Crystal & Case & Theory & Remark & Result \\
\hline
a-InGaO (In:Ga = 1:1) & In atom (bonded to 6 O at 2.07 to 2.65 Å), defect-free, quenched sample 1 & r²SCAN with semicore states & such values missed their lab check, which had only other elements; a learned potential made the glass & ¹¹⁵In NMR quadrupolar coupling parameter C_Q 247 MHz \\
a-InGaZnO (In:Ga:Zn = 4:2:3) & In atom (bonded to 6 O at 2.08 to 2.24 Å), defect-free, quenched sample 5 & LAK on r²SCAN geometries & such values missed their lab check, which had only other elements; a learned potential made the glass & ¹¹⁵In NMR quadrupolar coupling parameter C_Q -229 MHz \\
a-InGaZnO (In:Ga:Zn = 2:1:1) & In atom (bonded to 5 O; to 6 O without the defect; 3.41 Å from the defect) at an O vacancy holding one H (charge -1; as H on metal; the missing O was bonded to 2 In and 1 Ga; nearest metals In at 1.9 Å, Ga at 2.1 Å, In at 2.3 Å, Zn at 2.7 Å and Zn at 3.2 Å) & LAK on r²SCAN geometries & such values missed their lab check, which had only other elements; a learned potential made the glass; it may ionize in a larger cell; metals trap two of the electrons, and in HSE06 such forms are almost never as stable as charge +1 & ¹¹⁵In NMR quadrupolar coupling parameter C_Q -266 MHz \\
a-InGaZnO (In:Ga:Zn = 2:2:1) & In atom (bonded to 6 O at 2.07 to 2.34 Å), defect-free, quenched sample 1 & DFT (r2SCAN) & such values missed their lab check, which had only other elements; a learned potential made the glass; the sign means little, as η is near 1 & ¹¹⁵In NMR quadrupolar coupling parameter C_Q -161 MHz; asymmetry parameter of the nuclear quadrupole interaction 0.92 \\